According to PBEsol ΔSCF on r²SCAN+rVV10 geometries, a surface Ru atom (bonded to O and 9 Ru, and to Zr of the adsorbate; 1.2 Å below the adsorbate-free surface's top heavy atom) beside intact adsorbed Zr(NMe2)4 on Ru(0001), with a quarter layer of O in hcp hollows (2×2) (coverage 0.99 per nm²) (remark: its lab check passed, but had no case like this) has a Ru 3d5/2 BE (vs. E_F, one-point calibration to experiment) of 279.87 eV and an E_B(Ru 3d5/2) − E_B(substrate Ru 3d5/2) of -0.12 eV. At the RPBE ΔSCF on r²SCAN+rVV10 geometries level, a surface Ru atom (bonded to 6 Al and 4 Ru, and to C and O of the adsorbate; 0.1 Å above the adsorbate-free surface's top heavy atom) beside intact adsorbed acetic acid on RuAl(110) (clean surface) (coverage 1.00 per nm²) (remark: its lab check passed, but had no case like this; its calibration, in a metal, may not carry over) shows a Ru 3d5/2 BE (vs. E_F, one-point calibration to experiment) of 279.13 eV.